(101) facet of SiO2 in the α-cristobalite phase capped with 4.9 F per nm², Zr atom (bonded to 4 N, and to F of the surface) of intact adsorbed Zr(NMe2)4, coverage 0.61 per nm²
functional: PBEsol ΔSCF on r2SCAN+rVV10 geometries
remark: not checked against measurements; at best metastable, as a reacted form is lower; less sure for a transition metal in a compound
core-level Zr 3d5/2 binding-energy shift (relative to Zr bonded to 4 N in gaseous Zr(NMe2)4): 1.15 eV

bare monoclinic-phase ZrO2 (-111) substrate, surface Zr atom (bonded to 6 O, and to Cl of the adsorbate; 1.1 Å below the adsorbate-free surface's top heavy atom; one of 2 alike) beside intact adsorbed TaCl5, coverage 0.75 per nm²
functional: HSE06 ΔSCF on r2SCAN+rVV10 geometries
remark: its lab check passed, but had no case like this; less sure for a transition metal in a compound
core-level Zr 3d5/2 binding-energy shift (relative to the substrate's own line): 0.10 eV